Q: What does DFT (PBE) give for dinickel boride (I4/mcm, #140) (remark: doubtful: it includes the strain energy of another functional's geometry)?
A: The enthalpy of formation is -0.28 eV per atom.
Experimentally, it has a formation enthalpy of -63.8 kJ/mol, or -0.22 eV/atom (tetragonal, 298 K).